| Formula | Space group | Case | Theory | Remark | Highest phonon wavenumber at q = 0 (without LO–TO splitting) [cm^-1] |
|---|---|---|---|---|---|
| Ga3AlP2Sb2 | Cmm2 | +4.5% uniaxial strain along [001], other dimensions held | rVV10+SOC | without LO-TO splitting | 342 |
| ZrHf3CN3 | Pm-3m | biaxially strained by -0.8% in the (110) plane | DFT-PBEsol | without LO-TO splitting | 596 |
| Mn2YSiP | I4mm | - | DFT-HSE06 | doubtful; without LO-TO splitting | 403 |
| RhNaTe2 | R-3m | - | PET-OMat-S (machine-learned potential) | without LO-TO splitting | 192 |
| ZnPd2Sc | P4/mmm | - | DFT-HSE06 | without LO-TO splitting | 226 |
| AlPSSe3 | P1 | - | DFT-r2SCAN | without LO-TO splitting | 508 |
| Cd4Mg2TeSSe4 | C2/m | - | DFT-r2SCAN | without LO-TO splitting | 230 |
| Hg4MgSTe4 | I-4m2 | biaxially strained by -0.75% in the (001) plane | MACE-MPA-0 (machine-learned potential) | without LO-TO splitting | 243 |